DFT results

L11 CoPt, no spin | DFT-PBEsol | density of states within about 0.4 eV of the Fermi level: 2.141 states/eV per atom | energy relative to the ferromagnetic start: 326.4 meV per Co atom